Simulation summary

- SmYO2Br2 (Imma, No. 74), under biaxial strain of +1% in the (001) plane, other dimensions fixed: r2SCAN+D3(BJ) net spin moment 0.83 μB/atom
- InSb (indium(III) antimonide), under uniaxial strain of +3.6% in the [110] direction: LDA strain energy per atom 7.384 meV per atom, uniaxial stress (+ tensile, − compressive) 1.991 GPa
- Cs2KZrOH5 (I4mm, No. 107): SevenNet-l3i5 (machine-learned potential) softest optical mode frequency at q = 0 (negative if unstable) -54.48 cm^-1
- BiSAt (P21/m, No. 11): LDA mean atomic volume 34.3 Å³/atom
- pseudowollastonite-type strontium metasilicate, biaxially strained by +0.8% in the (100) plane: HSE06 softest optical mode frequency at q = 0 (negative if unstable) 84.00 cm^-1
- SrCuTeF (P4/nmm, No. 129), uniaxial strain ∥ [100]: +2.4%, transverse dimensions constant: r²SCAN strain energy per atom 4.088 meV per atom, uniaxial stress (+ tensile, − compressive) 2.575 GPa
- SrAg3Ga2 (P6/mmm, No. 191), cell parameters taken from SrPt3Ga2: r²SCAN (remark: doubtful) in-plane Drude plasma frequency 4.868 eV
- CsAg2Cl3 (Immm), on the lattice of RbAg2Cl3: PBEsol static relative permittivity 8.2
- ZnAu2Al (P63/mmc): LDA mean atomic volume 16.5 Å³/atom
- Li2SiS3 (Cmc21, No. 36), under an applied pressure of 4 GPa: GW (G₀W₀@HSE06) calculated band-gap energy 5.15 eV
- TaNb2Au3 (P4/mmm, No. 123): PBEsol formation energy -0.13 eV per atom
- Y4GaN5 (Immm): PBEsol calculated band-gap energy 0.57 eV